Q: What does DFT (r2SCAN) give for the (0001) surface of rhombohedral SrGa2Sb2O7 (#155) (remark: may be polar)?
A: The E_surf is 1.74 J/m^2.

Task: estimate the DFT (r2SCAN) result for the (10-11) surface of RbLi6NbO6 (R-3m) (remark: may be polar).
Answer: E_surf 0.96 J/m^2

Q: What does r2SCAN+rVV10 give for the (12-32) surface of rhombohedral Tl3AsS3 (#160)?
A: The E_surf is 0.35 J/m^2.

Task: estimate the DFT (r2SCAN) result for the (013) surface of orthorhombic VNiP (#62).
Answer: E_surf 2.01 J/m^2

Q: What does DFT (r2SCAN) give for the (11-20) surface of hexagonal CaP (#189)?
A: The E_surf is 0.83 J/m^2.

Task: estimate the DFT (r2SCAN) result for the (21-34) surface of rhombohedral Mg3OsO6 (#148).
Answer: E_surf 1.18 J/m^2

Task: estimate the r2SCAN+U result for the (210) surface of murdochite-type Ni6MnO8.
Answer: E_surf 1.77 J/m^2

Task: estimate the DFT (r2SCAN) result for the (110) surface of Y4ZrRh5 (P4/mmm).
Answer: E_surf 1.38 J/m^2

Task: estimate the r2SCAN+rVV10 result for the (001) surface of tetragonal Ag2HgGeTe4 (#121).
Answer: E_surf 0.33 J/m^2

Q: What does r2SCAN+rVV10 give for the (013) surface of příbramite (CuSbSe2) (Pnma)?
A: The E_surf is 0.40 J/m^2.

Task: estimate the DFT (r2SCAN) result for the (112) surface of Rb2Zn3S4 (Ibam).
Answer: E_surf 0.36 J/m^2

Task: estimate the DFT (r2SCAN) result for the (301) surface of filled skutterudite CaOs4Sb12.
Answer: E_surf 0.98 J/m^2

Task: estimate the DFT (r2SCAN) result for the (103) surface of tetragonal Ta5Mn3 (#123) (non-spin-polarized).
Answer: E_surf 3.15 J/m^2

Q: What does r2SCAN+rVV10 give for the (021) surface of orthorhombic Rb2HfS4 (#61)?
A: The E_surf is 0.35 J/m^2.

Task: estimate the DFT (r2SCAN) result for the (11-1) surface of monoclinic Cr5Se6S2 (#12).
Answer: E_surf 0.45 J/m^2

Q: What does r2SCAN+rVV10 give for the (100) surface of triclinic Ta3Ni7 (#2) (non-spin-polarized)?
A: The E_surf is 3.11 J/m^2.

Task: estimate the DFT (r2SCAN) result for the (001) surface of orthorhombic YZrGa3 (#71).
Answer: E_surf 0.86 J/m^2

Q: What does r2SCAN+rVV10 give for the (30-1) surface of PrY3S6 (P21/m)?
A: The E_surf is 0.77 J/m^2.

Q: What does r2SCAN+rVV10 give for the (10-12) surface of Ba3Sr3As2N2 (P63/mmc) (remark: perhaps lowered by a distortion)?
A: The E_surf is 0.69 J/m^2.

Q: What does r2SCAN+rVV10 give for the (3-2-12) surface of rhombohedral Pd20Te7 (#148)?
A: The E_surf is 1.17 J/m^2.

Task: estimate the r2SCAN+rVV10 result for the (170) surface of orthorhombic Hf2CuGe4 (#63).
Answer: E_surf 1.69 J/m^2

Task: estimate the DFT (r2SCAN) result for the (11-23) surface of Ni3C (R-3c) (no spin).
Answer: E_surf 2.08 J/m^2

Task: estimate the r2SCAN+rVV10 result for the (11-20) surface of W2TeS3 (P3m1).
Answer: E_surf 1.78 J/m^2

Task: estimate the DFT (r2SCAN) result for the (0001) surface of Co3Ni (P63/mmc).
Answer: E_surf 2.35 J/m^2